Calculated properties

Formula & System & Method & Remark & Result \\
\hline
interstitial H near the interface of Al2O3 on As-terminated In0.5Ga0.5As(001) & 1.6 Å into the In0.5Ga0.5As from interface 2, the lower As-terminated (001) face of In0.5Ga0.5As against Al2O3, bonded to 1 As at charge +1, bonded to 1 As at charge -1, Fermi level at the VBM of In0.5Ga0.5As, against H2 molecules & HISS & one site in one model; its depth differs with its charge; not checked against measurements & E^f (q = -1) 0.92 eV \\
single F-for-O substitution in an amorphous oxide with cation composition In:Ga:Zn = 2:3:1 & replacing O that had bonds to Ga (1.91 Å), Zn (1.95 and 1.98 Å) and In (2.20 Å), n-type limit (E$_{F}$ at CBM), ½F$_{2}$ and ½O$_{2}$ reservoirs & HISS & a learned potential made the glass; not checked against measurements; one site in one model; the ion has left its site, so it's more like an interstitial near a neutral vacancy & defect formation energy E^f[X^q] for q = -1 0.32 eV \\
amorphous indium gallium oxide (1:1 In:Ga) with one O replaced by N & O site, pre-defect bonds 1.82/2.01 Å to Ga and 2.16/2.20 Å to In, E$_{F}$ = E$_{C}$, vs. ½N$_{2}$ and ½O$_{2}$ & r2SCAN & a learned potential made the glass; not checked against measurements, and a related check on crystals missed; a single hole may be bound too weakly; one site in one model & defect formation energy E^f[X^q] for q = 0 4.72 eV \\
interstitial O in amorphous InGaZnO4 (cooled at 270 K/ps) & at a site where it rests at charge 0 as a peroxide ion, with O bonded to In at 2.16 Å, In at 2.19 Å, Zn at 2.37 Å, and O bonded to Zn at 1.96 Å, Zn at 2.06 Å, Fermi level at the conduction band minimum, against ½O2 & DD-PBE0 & a learned potential made the glass; not checked against measurements, and a related check on crystals missed; a single hole may be bound too weakly; one site in one model; a lower form of another sort isn't counted & defect formation energy E^f[X^q] for q = -1 -0.05 eV \\
single F-for-O substitution in an amorphous oxide with cation composition In:Ga:Zn = 1:3:2 & O position with an original first shell of Ga at 1.84 Å, Zn at 1.89 Å and In at 2.16 Å, E$_{C}$ − E$_{F}$ = 0, w.r.t. ½F$_{2}$ and ½O$_{2}$ & HSE06 & a learned potential made the glass; not checked against measurements; one site in one model; may include the glass's own relaxation & defect formation energy E^f[X^q] for q = +1 -0.59 eV \\
SiH$_{3}$SiH$_{2}$(ads) on Si-terminated t-MoSi$_{2}$(112) (O precoverage = 7.3 nm⁻²) & simulation cell of 1.24 nm² in the surface plane & RPBE//rev-vdW-DF2 & the same calculation in rev-vdW-DF2 missed its lab check on clean surfaces; the surface itself rearranges; the layer rearranges into a lower form than its reference; the layer has a lower arrangement that the search missed; may include a further rebuilding of the surface & formation energy (reference species: SiH$_{4}$(g), H$_{2}$(g)) -0.16 eV; adsorption energy difference from the bare surface (positive if weaker) 0.21 eV \\
Zn(hfac) adsorbed on Ru(0001) & hfac: hexafluoroacetylacetonate & RPBE//rev-vdW-DF2 & the same calculation in rev-vdW-DF2 missed its lab check; some starts fell apart, so it may be short-lived & E$_{f}$ [Zn(s)/H$_{2}$O(g)/CH$_{4}$(g)/HF(g)/H$_{2}$(g) references] 11.01 eV \\
Mo(CH3NCH2)(N(CH3)2)3 adsorbed on Si-terminated Mo3Si(110) & - & rev-vdW-DF2 & this method missed its lab check & formation energy w.r.t. Mo(s) + CH$_{4}$(g) + NH$_{3}$(g) + H$_{2}$(g) 6.23 eV \\
near-interfacial silicon vacancy in a SiO$_{2}$/Si$_{0.75}$Ge$_{0.25}$ heterostructure ((001) orientation, Si$_{0.75}$Ge$_{0.25}$ strained in plane to match silicon) & 2.0 Å into the Si0.75Ge0.25 from interface 2, at a site bonded to 4 Si, Fermi level at the VBM of Si0.75Ge0.25, against Si & HSE06 & one site in one model; includes a wider rearrangement of the stack; not converged with the cell's size; not checked against measurements & E^f (q = +2) 3.69 eV \\
interstitial oxygen in amorphous indium gallium oxide (In:Ga = 3:1) & peroxo site, q = 0 geometry: d(O–Ga) = 1.95 Å, d(O–In) = 2.22 Å, d(O′–Ga) = 1.93 Å, d(O′–In) = 2.33 Å, E$_{F}$ = E$_{C}$, vs. ½O$_{2}$ & HISS & a learned potential made the glass; not checked against measurements, and a related check on crystals missed; one site in one model & defect formation energy E^f[X^q] for q = 0 0.95 eV; defect formation energy E^f[X^q] for q = -2 -0.70 eV \\
SiBrCl$_{2}$ on a ScSi(010) surface terminated by both Sc and Si atoms (indexed with c < a < b) & - & optB88-vdW//rev-vdW-DF2 & the same calculation in rev-vdW-DF2 missed its lab check; the program warned about an electronic state; some starts fell apart, so it may be short-lived & formation energy relative to HCl(g), SiH$_{4}$(g), HBr(g) and H$_{2}$(g) -5.04 eV \\
oxygen vacancy (V_O) in amorphous indium gallium zinc oxide with In:Ga:Zn = 2:1:3 & averaged over 4 sites, each O site surrounded by 3 In + 1 Zn, Fermi level at the conduction band minimum, referenced to ½O$_{2}$ & HSE06 & a learned potential made the glass; not checked against measurements & defect formation energy E^f[X^q] for q = +2 3.08 eV \\
O vacancy near the amorphous SiO$_{2}$/amorphous InGaZnO$_{4}$ interface & distance to interface 1 = 0.8 Å, in a-InGaZnO$_{4}$, neighbors 1 × Ga, 1 × In, 1 × Si, E$_{F}$ − E$_{VBM}$(a-InGaZnO$_{4}$) = 0, μ from the O$_{2}$ molecule & r2SCAN & one site in one model; not checked against measurements & E^f (q = +1) 3.38 eV; E^f (q = 0) 5.13 eV \\
BOC(CH$_{3}$)(CHC(CH$_{3}$)(O))* on Ir(111) & - & optB88-vdW//rev-vdW-DF2 & the same calculation in rev-vdW-DF2 missed its lab check; some starts fell apart, so it may be short-lived & formation energy relative to BH$_{3}$(g), H$_{2}$O(g), CH$_{4}$(g) and H$_{2}$(g) 1.82 eV \\
NH$_{2}$ on Rh(111) with 9.9 preadsorbed O atoms per nm² & simulation cell of 1.01 nm² in the surface plane & RPBE//rev-vdW-DF2 & the same calculation in rev-vdW-DF2 missed its lab check on clean surfaces; the layer rearranges into a higher form than its reference, and a lower one may exist; the search may have missed a lower arrangement of the layer & formation energy (reference species: NH$_{3}$(g), H$_{2}$(g)) 0.92 eV; adsorption energy difference from the bare surface (positive if weaker) 0.84 eV \\
interstitial fluorine in amorphous indium gallium oxide (In:Ga = 1:5) & site where it relaxes to a fluoride ion in charge state -1, F coordinated to two Ga atoms at 1.98 and 2.01 Å, E$_{F}$ at the CBM, relative to ½F$_{2}$ & DD-PBE0 & a learned potential made the glass; not checked against measurements; one site in one model & defect formation energy E^f[X^q] for q = -1 -3.82 eV \\
Co(CH$_{3}$C(O)CHC(CH$_{2}$)O)/CoSi$_{2}$(111) (Si-terminated) & - & rev-vdW-DF2 & this method missed its lab check & formation energy w.r.t. Co(s) + CH$_{4}$(g) + H$_{2}$O(g) + H$_{2}$(g) 4.36 eV \\
ZnF_ads on molybdenum (110) & - & RPBE//rev-vdW-DF2 & the same calculation in rev-vdW-DF2 missed its lab check; some starts fell apart, so it may be short-lived & formation energy relative to Zn(s), HF(g) and H$_{2}$(g) -1.07 eV \\
interstitial fluorine in amorphous indium gallium zinc oxide (In:Ga:Zn = 1:2:1) & at a site where it rests at charge -1 as a fluoride ion, with F bonded to Ga at 2.11 Å, Zn at 2.12 Å, Ga at 2.34 Å, In at 2.49 Å, Fermi level at the conduction band minimum, against ½F2 & r2SCAN & a learned potential made the glass; not checked against measurements; one site in one model & defect formation energy E^f[X^q] for q = -1 -3.05 eV \\
atomic H adsorbed on Al-terminated γ-TiAl(110) & - & RPBE//rev-vdW-DF2 & the same calculation in rev-vdW-DF2 missed its lab check & ΔE$_{form}$, H$_{2}$(g) reference -0.40 eV \\
CuO(iPr-amd) adsorbed on Cu(111) & iPr-amd: N,N'-diisopropylacetamidinate & r2SCAN+rVV10//rev-vdW-DF2 & the same calculation in rev-vdW-DF2 missed its lab check & E$_{f}$ [Cu(s)/CH$_{4}$(g)/NH$_{3}$(g)/H$_{2}$O(g)/H$_{2}$(g) references] 7.27 eV \\
single N-for-O substitution in an amorphous oxide with cation composition In:Ga:Zn = 2:1:1 & mean across sites, E$_{F}$ at CBM, reservoirs ½N$_{2}$ and ½O$_{2}$ & HISS & a learned potential made the glass; not checked against measurements, and a related check on crystals missed; a single hole may be bound too weakly & defect formation energy E^f[X^q] for q = 0 4.91 eV \\
AlCl3F adsorbed on the (100) facet of RuAl with Al as the terminating layer & - & r2SCAN+rVV10//rev-vdW-DF2 & the same calculation in rev-vdW-DF2 missed its lab check & formation energy w.r.t. Al(s) + HCl(g) + HF(g) + H$_{2}$(g) -8.36 eV \\
interstitial fluorine in amorphous gallium zinc oxide (Ga:Zn = 5:1) & site of a twofold-coordinated fluoride anion at charge -1, F–Ga and F–Zn distances of 1.95 and 2.02 Å respectively, Fermi energy at the conduction band edge, with respect to ½F$_{2}$ & HSE06 (relaxed in HSE06) & a learned potential made the glass; not checked against measurements; one site in one model & defect formation energy E^f[X^q] for q = -1 -3.89 eV \\
F on O's site in amorphous In-Ga-Zn oxide (In:Ga:Zn = 5:1:6) & at an O site originally bonded to Zn at 1.94 Å, Zn at 1.97 Å, Zn at 2.03 Å, In at 2.10 Å, Fermi level at the conduction band minimum, against ½F2 and ½O2 & HSE06 & a learned potential made the glass; not checked against measurements; one site in one model & defect formation energy E^f[X^q] for q = +1 -1.54 eV \\
intact N$_{2}$ molecule in the interstitial space of amorphous In–Ga–Zn oxide (In/Ga/Zn = 4/2/3) & at a site beside a void where it rests at charge 0 as an N2 molecule, with N bonded to Zn at 2.23 Å, and N bonded to Zn at 2.36 Å, Fermi level at the conduction band minimum, against N2 gas & HSE06 & a learned potential made the glass; not checked against measurements; without dispersion; one site in one model & defect formation energy E^f[X^q] for q = 0 1.80 eV \\
Ni(dmap) adsorbed on Ni/Si-terminated NiSi(010) (axes b < a < c) & dmap: 1-dimethylamino-2-propoxide & r2SCAN+rVV10//rev-vdW-DF2 & the same calculation in rev-vdW-DF2 missed its lab check & E$_{f}$ [Ni(s)/CH$_{4}$(g)/H$_{2}$O(g)/NH$_{3}$(g)/H$_{2}$(g) references] 1.85 eV \\
CCC adsorbed on NiAl(110) exposing both Al and Ni atoms & - & optB88-vdW//rev-vdW-DF2 & the same calculation in rev-vdW-DF2 missed its lab check & formation energy (reference species: CH$_{4}$(g), H$_{2}$(g)) 6.08 eV \\
SiH$_{3}$SiH$_{2}$SiH$_{2}$ on (131)-oriented C54 TiSi$_{2}$ with a mixed Si/Ti terminating layer (crystal axes chosen so that a < b < c) & - & r2SCAN+rVV10//rev-vdW-DF2 & the same calculation in rev-vdW-DF2 missed its lab check; a bond is so stretched that an adsorbate may be little more than its pieces & formation energy (reference species: SiH$_{4}$(g), H$_{2}$(g)) -2.50 eV \\
interstitial fluorine in amorphous indium zinc oxide (In:Zn = 5:1) & at a site where it rests at charge -1 as a fluoride ion, with F bonded to In at 2.29 Å, Zn at 2.30 Å, In at 2.35 Å, In at 2.65 Å, Fermi level at the conduction band minimum, against ½F2 & HISS & a learned potential made the glass; not checked against measurements; one site in one model & defect formation energy E^f[X^q] for q = -1 -3.72 eV \\
interstitial H near the interface of pseudomorphic Al0.25Ga0.75N on GaN(0001) & 2.5 Å into the Al0.25Ga0.75N from interface 1, the Ga face, (0001), of GaN against Al0.25Ga0.75N, bonded to 1 Ga + 1 N at charge +1, bonded to 1 Al + 2 Ga at charge -1, Fermi level at the VBM of GaN, against H2 molecules & r2SCAN & one site in one model; its depth differs with its charge; not checked against measurements & E^f (q = +1) -0.02 eV \\
Si in place of C close to the boundary between the SiO$_{2}$ film and the 4H-SiC(11-20) substrate & 3.7 Å into the 4H-SiC from interface 2, at a site bonded to 4 Si, Fermi level at the VBM of 4H-SiC, against Si and graphite & HISS & one site in one model; includes a wider rearrangement of the stack; not converged with the cell's size; not checked against measurements & E^f (q = +1) 2.91 eV \\